1. ScInS2 (P63/mmc): MACE-MPA-0 (machine-learned potential) lowest ω_opt(Γ) (< 0 if imaginary) 33.42 1/cm
2. Cd1 F6 Ru1 (R-3): SevenNet-l3i5 (machine-learned potential) Voigt–Reuss–Hill shear modulus 11.19 GPa, isotropic Young's modulus in the Voigt–Reuss–Hill (VRH) scheme 27.75 GPa, elastic constant C11 29.08 GPa, elastic constant C12 3.92 GPa, elastic constant C13 16.92 GPa, elastic constant C33 38.81 GPa